Calculated properties

compound  symmetry  case  theory  remark  result
amorphous Ga-Zn oxide (Ga:Zn = 5:1)  -  O atom (bonded to 2 Ga and 1 Zn; 3.02 Å from the defect) at an O vacancy (charge +2; the missing O was bonded to 3 Ga; nearest metals Ga at 1.5 Å, Ga at 2.0 Å, Ga at 2.8 Å, Ga at 3.0 Å and Ga at 3.4 Å)  r2SCAN  not checked against measurements; a learned potential made the glass; without the cell's charged background, about 0.2 eV higher per unit of positive charge; with the core hole its sign may differ  initial-state O 1s core-level binding energy shift relative to the O average in the defect-free film -0.80 eV; initial-state O 1s core-level binding energy shift relative to the same atom in the defect-free structure -0.89 eV
zinc-blende aluminum arsenide  F$\bar{4}$3m, cubic  antisite aluminum on the arsenic sublattice, net spin 2 μB at charge +2 and 3 μB at charge +1  HISS  one charge is never the lowest (negative U); such values missed their lab check  vertical emission energy for radiative electron capture at charge state +2 1.18 eV; vertical excitation energy from the VBM to the defect level, initial charge state +2 1.20 eV
alpha-alumina  R$\bar{3}$c, rhombohedral  gallium-for-aluminum substitution next to a nitrogen-for-oxygen substitution, charge +3, atom: O with 1 N at 1.49 Å and 3 Al at 1.86 to 2.18 Å, 1.5 Å from the defect  PBEsol ΔSCF on r²SCAN geometries  such values missed their lab check  binding-energy shift of the O 1s photoemission peak from its position in the defect-free material 3.58 eV
gaseous Hf(iPr)Cl3  -  name: trichloro(isopropyl)hafnium  G0W0@ωB97X-D3(BJ)//ωB97X-D3(BJ)  not checked against measurements  negative of the energy of occupied level 1 relative to vacuum, counted from the highest, degenerate levels grouped 9.6 eV; negative of the energy of occupied level 2 relative to vacuum, counted from the highest, degenerate levels grouped 11.9 eV; negative of the energy of occupied level 3 relative to vacuum, counted from the highest, degenerate levels grouped 12.2 eV; negative of the energy of occupied level 4 relative to vacuum, counted from the highest, degenerate levels grouped 12.5 eV; negative of the energy of occupied level 5 relative to vacuum, counted from the highest, degenerate levels grouped 12.5 eV; negative of the energy of occupied level 6 relative to vacuum, counted from the highest, degenerate levels grouped 12.7 eV
Au(100) surface carrying 17.8 adsorbed chlorine atoms per nm², with no termination before adsorption  -  1.34 nm² cell  r²SCAN+rVV10  a lower structure may exist; a rebuilt layer, which a real surface needn't reach  mean Bader charge of lifted surface Au bonded to 4 Cl from the added atoms, before modification -0.05 e; mean Bader charge after the modification, lifted surface Au bonded to 4 Cl of the added atoms 0.80 e; bond length d$_{avg}$ before modification (unbroken backbonds to Au neighbors, lifted surface Au coordinated to 4 added Cl) 2.900 Å; avg. d(Au–Au) of intact backbonds after modification (lifted surface Au bound to 4 added Cl) 3.429 Å
bixbyite scandium oxide  -  zirconium-for-scandium substitution next to the scandium vacancy, in its lowest form at each charge  DD-r²SCAN  not checked against measurements  relaxation volume of the defect with charge -2, electron chemical potential at the VBM 9.0 Å3; relaxation volume in charge state -2 with the Fermi level at the conduction band minimum 6.4 Å3; minimum dE_f/dε over defect orientations for biaxial tensile strain in the (001) plane, q = -2, E$_{F}$ at the VBM -125 meV/%; upper bound over defect orientations of the formation energy change per unit tensile biaxial strain in the (001) plane, charge -2, Fermi level at VBM -116 meV/%; rate of change of the formation energy with uniaxial-stress tensile strain along [110], q = -2, Fermi energy at the valence band edge, lowest value over orientations -85 meV/%; max ∂E$_{form}$/∂ε for [110] uniaxial stress, tension positive, maximum taken over orientations, charge state q = -2, ε$_{F}$ = VBM -3 meV/%
elementary step CH$_{3}$OH* → CH$_{2}$OH* + H* on EtCp-covered Rh(211) (1.7 EtCp nm⁻²)  -  1.78 nm² cell  optB88-vdW//rev-vdW-DF2  the same calculation in rev-vdW-DF2 missed its lab check on clean surfaces' barriers  activation energy (E$_{a}$) relative to the adsorbed reactant state 0.66 eV; reverse activation barrier from the separately adsorbed products 0.84 eV
V_O + H near the interface of o-HfO$_{2}$(100) on amorphous SiO$_{2}$  -  0.3 Å into the orthorhombic HfO2 from interface 1  TASK  one site in one model; includes a wider rearrangement of the stack; the same calculation in HSE06 missed its lab check  Fermi energy, from the orthorhombic HfO$_{2}$ VBM, at which charge states +1 and -1 are equally stable 3.79 eV
the reaction CH2OH* → HCHO* + H* on Al-terminated Ni2Al3(10-11)  -  -  harmonic transition-state theory on rev-vdW-DF2  this method missed its lab check on barriers  lg(k$_{fwd}$/s⁻¹) at 200 °C 8.6; lg(k$_{fwd}$/s⁻¹) at 300 °C 9.3; lg(k$_{fwd}$/s⁻¹) at 400 °C 9.8; log10(k$_{rev}$/s⁻¹) at 300 °C, per site at unit coverages 0.8
gas-phase dissociative ionization e⁻ + TeMePh → TeMe⁺ + Ph + 2 e⁻  -  -  PBE0-D3(BJ)//ωB97X-D3(BJ)  not checked against measurements  thermochemical threshold at 0 K 10.97 eV
hydroxylated monoclinic HfO$_{2}$ (001) facet with 7.6 μ-OH groups per nm²  -  surface O atom (bonded to H and 2 Hf, and to Ti of the adsorbate; 0.1 Å above the adsorbate-free surface's top heavy atom) beside the adsorbed product of the step O-H* + Ti(OiPr)4 → O-Ti(OiPr)3* + iPrOH, coverage 0.95 per nm²  r²SCAN on r²SCAN+rVV10 geometries  the product may have lower forms  net Bader charge of the oxygen atom in the ground state -1.31 e; Bader charge of O with the core hole (hole charge included) -1.01 e
amorphous phase of TiSi$_{2}$O$_{6}$  -  one CH4 molecule, at one cell's bottleneck, in a ring of 3 Ti, 4 Si and 7 O atoms, centred 2.17 Å from the nearest atom of the undisturbed glass, closest contact H to O 2.09 Å  PBE0-D3(BJ) on r²SCAN+rVV10 geometries  not checked against measurements; a learned potential made the glass  bottleneck energy of the easiest permeation path through the glass, relative to the permeant in vacuum 1.85 eV
B solute at the Σ17(410)[001] STGB in fcc Cu  -  1.26 solute atoms per nm²  RPBE  the same calculation in r2SCAN missed its lab check  segregation energy at the most stable site, relative to the most stable site in bulk Cu (negative = bound) -1.23 eV
α-quartz SiO$_{2}$(0001) with 9.7 × 10¹⁴ F atoms/cm²  -  etch step (*O)2SiF2 + HF(g) + H2O(g) → (*O)SiF3 + *OH + H2O(g) (HF breaking the Si-O back bond, with H2O as the proton's relay), 1.44 nm² cell  HSE06-D3(BJ)//r²SCAN+rVV10 with a ωB97M-V cluster correction  not checked against measurements; a state may be no true minimum  relative energy of the separated products (separated reactants = 0) 0.05 eV
molybdenite (molybdenum disulfide)  P6$_{3}$/mmc, hexagonal  tantalum-for-molybdenum substitution next to the hydrogen interstitial, 2H polytype, at the measured lattice, charge 0, C2v symmetry  RPBE  -  average distance between the defect H atom and 2 neighboring Mo atoms 1.832 Å
near-interface H interstitial at Al$_{2}$SiO$_{5}$ on GaN(0001)  -  2.5 Å into the amorphous Al2SiO5 from interface 1, the Ga face, (0001), of GaN against Al2SiO5, bonded to 1 O at charge +1, bonded to 1 Al + 1 Si at charge -1  r2SCAN  one site in one model; shallow levels aren't counted  charge state stable throughout the band gap of GaN 1 e
loss of one O atom from adsorbed MoOF$_{4}$ to the Mo(110) surface, leaving MoF$_{4}$* and O*, at a zinc precoverage of 14.3 atoms per nm²  -  1.12 nm² cell  rev-vdW-DF2  DFT didn't follow the whole path  Mo-O bond length in the transition state (breaking bond) 3.10 Å; TS imaginary mode frequency with a frozen slab (absolute value) 23 1/cm; net Bader charge of the adsorbate at the transition state -1.72 e; ΔE$_{ZPE}$‡ for the forward reaction -0.02 eV
the reaction Cu(CH3C(O)CHC(CH2)O)* → Cu* + CH3C(O)CHC(CH2)O* on Al/Cu-terminated η2-CuAl(001) (axes b < c < a)  -  -  harmonic transition-state theory on r²SCAN+rVV10//rev-vdW-DF2  the same calculation in rev-vdW-DF2 missed its lab check on barriers  lg(k$_{fwd}$/s⁻¹) at 200 °C 2.7; lg(k$_{fwd}$/s⁻¹) at 300 °C 4.5; lg(k$_{fwd}$/s⁻¹) at 400 °C 5.7; log10(k$_{rev}$/s⁻¹) at 300 °C, per site at unit coverages 5.8
4H-silicon carbide  -  vanadium-for-silicon substitution next to the carbon vacancy, on the hexagonal site of C and the quasi-cubic site of Si, net spin 1 μB at charge +2 and 2 μB at charge +1, in a metastable form at charge +1  r2SCAN  -  mass-weighted atomic displacement between the relaxed +2 and +1 charge states 1.06 amu^½ Å; peak atomic displacement for the +2/+1 charge-state pair 0.12 Å
initially bare Ru(0001), then modified (added Cl: 7.9 per nm²)  -  recoil ejection of RuCl from the surface, kick along the outward normal to the group fragment of 1 Ru and 1 Cl as a whole with ligands that it shared with its neighbours, which has 9 Ru-Ru, 2 Ru-Cl and 2 Cl-Ru bonds to the surface and whose Ru lies 2.09 Å below the highest atom, 0.76 nm² cell at 0 K  r2SCAN  -  mean length of the Ru-Ru bonds anchoring it to the surface, before the kick 2.67 Å; mean length of its Ru-Cl bonds to the surface before the kick 2.90 Å; mean length of its Cl-Ru bonds to the surface before the kick 2.45 Å; r(Ru–Cl) within the group, before the kick 2.63 Å; total Bader charge of the group before recoil -0.21 e; initial Bader charge of the Ru recoil atom 0.23 e
sinoite (disilicon dinitride oxide)  -  boron-for-silicon substitution next to the oxygen vacancy, in its lowest form at each charge  HSE06  not checked against measurements  relaxation volume of the defect with charge -1, electron chemical potential at the VBM -3.5 Å3; relaxation volume in charge state -1 with the Fermi level at the conduction band minimum -12.8 Å3; formation energy shift per percent of tensile biaxial (001) strain, q = -1, at E$_{F}$ = E$_{V}$ 2 meV/%; strain coefficient of the formation energy for uniaxial stress along [100], tension positive, charge state q = -1, E$_{F}$ = VBM -47 meV/%
amorphous In-Ga-Zn oxide (In:Ga:Zn = 5:1:6)  -  O atom (bonded to 3 In and 1 Zn; 2.68 Å from the defect) at interstitial H (charge -1; as H on metal; nearest metals In at 1.9 Å, In at 2.1 Å, Zn at 2.7 Å, Zn at 2.9 Å and In at 3.1 Å)  LAK on r²SCAN geometries  such values missed their lab check; a learned potential made the glass; usually not the lowest form at this charge  oxygen-17 quadrupolar coupling C_Q -1.11 MHz
elementary step NbF$_{5}$* → NbF$_{4}$* + F* on the Si termination of NbSi$_{2}$(10$\bar{1}$2) at 5.2 nm⁻² I precoverage  -  1.53 nm² cell  harmonic transition-state theory on rev-vdW-DF2  this method missed its lab check on clean surfaces' barriers; the saddle is mainly another motion than the bond's breaking; may be too fast, as any rise to the separated fragments isn't counted  lg(k$_{fwd}$/s⁻¹) at 200 °C 7.8; lg(k$_{fwd}$/s⁻¹) at 300 °C 8.6; lg(k$_{fwd}$/s⁻¹) at 400 °C 9.1
ZrC  Fm-3m  Cd on C's site  r2SCAN  -  Cd Bader charge -0.52 e; local magnetic moment on Cd 0 μB; relaxation volume 17.5 Å3; closest Cd-Zr contact 2.62 Å; closest Cd-C contact 3.33 Å